hydroxylated hexagonal La2O3(0001), with 10.0 OH per nm², C atom (bonded to 3 H and C; one of 2 alike) of intact adsorbed acetylacetone (enol), coverage 0.83 per nm² by PBEsol ΔSCF on r2SCAN+rVV10 geometries (remark: not checked against measurements; one of several forms of this termination; the surface is metastable, as it has a lower form; at best metastable, as a reacted form is lower; a bond of the surface opens; a little less sure, as it converged slowly) => core-level C 1s binding-energy shift (relative to C bonded to 3 H and C in gaseous Hacac, a mean over 2 such atoms) -2.42 eV
bare W(110), C atom (in C8H21N2Si; bonded to 2 H, N and C; C-N 1.49 Å, C-C 1.51 Å) of reacted SiH2(NEt2)2 (split into C8H21N2Si (on W) and H (on W)), coverage 0.67 per nm² by PBEsol ΔSCF on r2SCAN+rVV10 geometries (remark: not checked against measurements; other products may be lower) => core-level C 1s binding-energy shift (relative to C bonded to 2 H, N and C in gaseous SiH2(NEt2)2, after adding the adsorbate-free surface's work function) -0.39 eV
hydroxylated monoclinic HfO2(-111), with 2.3 terminal OH and 2.3 bridging OH per nm², C atom (bonded to 2 H, O and C; one of 3 alike) of intact adsorbed (3-aminopropyl)triethoxysilane, coverage 0.76 per nm² by PBEsol ΔSCF on r2SCAN+rVV10 geometries (remark: not checked against measurements; partly dissociated, with a bond stretched by over 18%; a bond of the surface opens) => core-level C 1s binding-energy shift (relative to C bonded to 2 H, O and C in gaseous APTES) -0.65 eV
(101) surface of α-cristobalite SiO2 with a single-silanol density of 4.9 nm⁻², C atom (in C12H14O3Y; bonded to 3 C and Y; C-C 1.41 to 1.49 Å, C-Y 2.71 Å) of the adsorbed product of the step O-Y(MeCp)2* + O3 → O-Y(MeCp)(MeCpO3)* (earlier: Y(MeCp)3 binds at O-H and loses MeCp as MeCpH), adsorbed at an areal density of 0.61/nm² by r2SCAN ΔSCF on r2SCAN+rVV10 geometries (remark: not checked against measurements; the product may have lower forms) => core-level C 1s binding-energy shift (relative to C bonded to 3 C and Y in gaseous Y(MeCp)3) 0.64 eV, initial-state part of the C 1s shift (relative to C bonded to 3 C and Y in gaseous Y(MeCp)3) 1.09 eV, final-state (screening) part of the C 1s shift (relative to C bonded to 3 C and Y in gaseous Y(MeCp)3) -0.45 eV
clean β-Si3N4(0001) slab, C atom (in C6H18N3Ti; bonded to 3 H and N; one of 6 alike) of reacted Ti(NMe2)4 (split into C6H18N3Ti (on N and Si) and C2H6N (on Si)), adsorbed at an areal density of 0.67/nm² by PBEsol ΔSCF on r2SCAN+rVV10 geometries (remark: not checked against measurements; the surface is metastable, as it has a lower form; other products may be lower) => core-level C 1s binding-energy shift (relative to C bonded to 3 H and N in gaseous Ti(NMe2)4, a mean over 8 such atoms) 0.27 eV
RuAl(110) (clean surface), C atom (in C8H12Pt; bonded to H and 2 C, and to Ru of the surface; C-C 1.46 to 1.47 Å, C-surface Ru 2.33 Å) of reacted Pt(MeCp)Me3 (split into C8H12Pt (on Al and Ru), CH3 (on Al and Ru) and H (on Ru)), adsorbed at an areal density of 1.00/nm² by r2SCAN ΔSCF on r2SCAN+rVV10 geometries (remark: not checked against measurements; other products may be lower) => core-level C 1s binding-energy shift (relative to C bonded to H, 2 C and Pt in gaseous Pt(MeCp)Me3, a mean over 2 such atoms, after adding the adsorbate-free surface's work function) -1.83 eV, initial-state part of the C 1s shift (relative to C bonded to H, 2 C and Pt in gaseous Pt(MeCp)Me3, a mean over 2 such atoms, after adding the adsorbate-free surface's work function) 0.60 eV, final-state (screening) part of the C 1s shift (relative to C bonded to H, 2 C and Pt in gaseous Pt(MeCp)Me3, a mean over 2 such atoms, after adding the adsorbate-free surface's work function) -2.43 eV
In2O3(111) (bixbyite, hydroxylated, bridging OH: 3.4 nm⁻²), C atom (in C4H12NSi; bonded to 2 H, N and C; one of 2 alike) of the adsorbed product of the step O-H* + SiH2(NEt2)2 → O-SiH2(NEt2)* + HNEt2, adsorbed at an areal density of 0.56/nm² by HSE06 ΔSCF on r2SCAN+rVV10 geometries (remark: not checked against measurements; the product may have lower forms) => core-level C 1s binding-energy shift (relative to C bonded to 2 H, N and C in gaseous SiH2(NEt2)2) -1.17 eV
bare TiN(100), C atom (in C4H10N; bonded to 3 H and C; one of 3 alike) of the adsorbed product of the step SiH2(NHtBu)2 → SiH2(NHtBu)* + NHtBu*, coverage 0.86 per nm² by PBEsol ΔSCF on r2SCAN+rVV10 geometries (remark: not checked against measurements; the program warned about the relaxation's electronic state; the product may have lower forms; the hole is probably overscreened in this small cell) => core-level C 1s binding-energy shift (relative to C bonded to 3 H and C in gaseous SiH2(NHtBu)2, after adding the adsorbate-free surface's work function) -1.48 eV
bare Ir(111), C atom (bonded to 3 H and N; one of 10 alike) of intact adsorbed Ta(NMe2)5, coverage 0.98 per nm² by RPBE ΔSCF on r2SCAN+rVV10 geometries (remark: not checked against measurements; partly dissociated, with a bond stretched by over 18%; the hole is probably overscreened in this small cell; a charge-transfer final state, so the main line may lie higher) => core-level C 1s binding-energy shift (relative to C bonded to 3 H and N in gaseous Ta(NMe2)5, after adding the adsorbate-free surface's work function) 0.39 eV
bare (111)-oriented palladium surface, C atom (in C5MoO5; bonded to O and Mo, and to Pd of the surface; one of 3 alike) of reacted Mo(CO)6 (split into C5MoO5 (on Pd) and CO (on Pd)), adsorbed at an areal density of 0.95/nm² by RPBE ΔSCF on r2SCAN+rVV10 geometries (remark: not checked against measurements; other products may be lower) => core-level C 1s binding-energy shift (relative to C bonded to O and Mo in gaseous hexacarbonylmolybdenum, after adding the adsorbate-free surface's work function) -2.74 eV
bare Mo(110), C atom (bonded to O and 3 C; C-O 1.44 Å, C-C 1.53 Å; one of 3 alike) of intact adsorbed Hf(OtBu)4, coverage 0.65 per nm² by r2SCAN ΔSCF on r2SCAN+rVV10 geometries (remark: not checked against measurements) => core-level C 1s binding-energy shift (relative to C bonded to O and 3 C in gaseous Hf(OtBu)4, after adding the adsorbate-free surface's work function) -0.28 eV, initial-state part of the C 1s shift (relative to C bonded to O and 3 C in gaseous Hf(OtBu)4, after adding the adsorbate-free surface's work function) 1.74 eV, final-state (screening) part of the C 1s shift (relative to C bonded to O and 3 C in gaseous Hf(OtBu)4, after adding the adsorbate-free surface's work function) -2.02 eV
AlN(10-10) (clean surface), C atom (in C2H5Zn; bonded to 3 H and C) of the adsorbed product of the step ZnEt2 → ZnEt* + Et*, adsorbed at an areal density of 1.08/nm² by PBEsol ΔSCF on r2SCAN+rVV10 geometries (remark: not checked against measurements; the product may have lower forms) => core-level C 1s binding-energy shift (relative to C bonded to 3 H and C in gaseous ZnEt2) -0.33 eV
bare amorphous Al2O3, C atom (in C2H5Zn; bonded to 3 H and C) of reacted ZnEt2 (split into C2H5Zn (on O) and C2H5 (on Al)), coverage 0.90 per nm² by HSE06 ΔSCF on r2SCAN+rVV10 geometries (remark: not checked against measurements; one small patch, and a learned potential made the glass; other products may be lower) => core-level C 1s binding-energy shift (relative to C bonded to 3 H and C in gaseous ZnEt2) -0.23 eV
Ge(100)(2×1) with 0.5 ML OH and 0.5 ML H paired on each dimer, with OH confined to one side of the row, C atom (in C2H6Al; bonded to 3 H and Al; one of 2 alike) of the adsorbed product of the step O-H* + AlMe3 → O-AlMe2* + CH4, adsorbed at an areal density of 0.78/nm² by PBEsol ΔSCF on r2SCAN+rVV10 geometries (remark: not checked against measurements; the product may have lower forms) => core-level C 1s binding-energy shift (relative to C bonded to 3 H and Al in gaseous AlMe3) -1.70 eV
(111)-oriented CoSi2 with a bare surface ending in the atomic planes Si, Co, Si, C atom (bonded to 3 H and C; one of 6 alike) of intact adsorbed SiH2(NHtBu)2, adsorbed at an areal density of 0.91/nm² by RPBE ΔSCF on r2SCAN+rVV10 geometries (remark: not checked against measurements; at best metastable, as a reacted form is lower) => core-level C 1s binding-energy shift (relative to C bonded to 3 H and C in gaseous SiH2(NHtBu)2, after adding the adsorbate-free surface's work function) -0.56 eV
Ru(0001) with one fcc-bound H atom per top-layer Ru atom, C atom (bonded to 3 H and C; one of 4 alike) of intact adsorbed SiH2(NEt2)2, adsorbed at an areal density of 0.63/nm² by PBEsol ΔSCF on r2SCAN+rVV10 geometries (remark: not checked against measurements; at best metastable, as a reacted form is lower) => core-level C 1s binding-energy shift (relative to C bonded to 3 H and C in gaseous SiH2(NEt2)2, after adding the adsorbate-free surface's work function) -0.55 eV
4H-carborundum (P6_3mc), sulfur–vacancy defect pair (S_C–Va_C), 4H polytype, charge 0, on the C site with 4 Si at 1.88 to 1.90 Å, atom: C with 4 Si at 1.86 to 2.20 Å, 3.0 Å from the defect by HSE06 ΔSCF on r2SCAN geometries (remark: such values missed their lab check) => core-level C 1s binding-energy shift (relative to the same site in the perfect crystal) -0.50 eV, core-level C 1s binding-energy shift (relative to the mean over C's sites in the perfect crystal) -0.47 eV
hydroxylated anatase TiO2(001) surface (4.7 terminal OH/nm²), C atom (in C6H19N2Si, which has no bond to the surface; bonded to 3 H and N; C-N 1.46 Å) of reacted SiMe2(NMe2)2 (turned into C6H19N2Si (with H from the slab, with no bond to the surface)), adsorbed at an areal density of 0.78/nm² by HSE06 ΔSCF on r2SCAN+rVV10 geometries (remark: not checked against measurements; the real surface's full reconstruction is left out; other products may be lower) => core-level C 1s binding-energy shift (relative to C bonded to 3 H and N in gaseous SiMe2(NMe2)2) 0.13 eV
hydroxylated monoclinic ZrO2(-111), with 4.5 bridging OH per nm², C atom (in C3H9NOZr; bonded to 3 H and N) of the adsorbed product of the step (O)2Zr(NEtMe)2* + H2O → (O)2Zr(NEtMe)(OH)* + HNEtMe (earlier: Zr(NEtMe)4 binds at O-H and loses NEtMe as HNEtMe, then the grafted group loses NEtMe as HNEtMe to another O-H), coverage 0.75 per nm² by PBEsol ΔSCF on r2SCAN+rVV10 geometries (remark: not checked against measurements; the product may have lower forms) => core-level C 1s binding-energy shift (relative to C bonded to 3 H and N in gaseous Zr(NEtMe)4, a mean over 4 such atoms) -0.47 eV
MgO(100) (clean surface), C atom (bonded to O and Mo; one of 5 alike) of intact adsorbed Mo(CO)6, adsorbed at an areal density of 0.71/nm² by HSE06 ΔSCF on r2SCAN+rVV10 geometries (remark: not checked against measurements; a bond of the surface opens; less sure, as electrons probably drifted into a level that the hole pulls down) => core-level C 1s binding-energy shift (relative to C bonded to O and Mo in gaseous hexacarbonylmolybdenum) -2.31 eV
InAs(110) (clean surface), C atom (in CH3; bonded to 3 H, and to In of the surface) of the adsorbed product of the step AlMe3 → AlMe2* + Me*, adsorbed at an areal density of 0.64/nm² by PBEsol ΔSCF on r2SCAN+rVV10 geometries (remark: not checked against measurements; the product may have lower forms) => core-level C 1s binding-energy shift (relative to C bonded to 3 H and Al in gaseous AlMe3) -1.73 eV
Si(100)-(2×1) with two Br atoms per dimer, one at each end, C atom (in CH3; bonded to 3 H, and to Si of the surface) of reacted GaMe3 (split into C2H6BrGa (with Br from the slab, with no bond to the surface) and CH3 (on Si)), adsorbed at an areal density of 0.85/nm² by HSE06 ΔSCF on r2SCAN+rVV10 geometries (remark: not checked against measurements; other products may be lower) => core-level C 1s binding-energy shift (relative to C bonded to 3 H and Ga in gaseous GaMe3) -0.58 eV
clean β-Ga2O3(010) slab, C atom (bonded to 3 H and O) of intact adsorbed MeOH, adsorbed at an areal density of 0.73/nm² by r2SCAN ΔSCF on r2SCAN+rVV10 geometries (remark: not checked against measurements; the surface is metastable, as it has a lower form) => core-level C 1s binding-energy shift (relative to C bonded to 3 H and O in gaseous MeOH) 0.12 eV, initial-state part of the C 1s shift (relative to C bonded to 3 H and O in gaseous MeOH) 1.43 eV, final-state (screening) part of the C 1s shift (relative to C bonded to 3 H and O in gaseous MeOH) -1.31 eV
bare (111)-oriented copper surface, C atom (bonded to 2 H and 2 C; one of 2 alike) of intact adsorbed tricarbonyl(1,3-cyclohexadiene)ruthenium, adsorbed at an areal density of 1.14/nm² by PBEsol ΔSCF on r2SCAN+rVV10 geometries (remark: not checked against measurements; partly dissociated, with a bond stretched by over 18%; at best metastable, as a reacted form is lower; a charge-transfer final state, so the main line may lie higher) => core-level C 1s binding-energy shift (relative to C bonded to 2 H and 2 C in gaseous Ru(chd)(CO)3, after adding the adsorbate-free surface's work function) -0.90 eV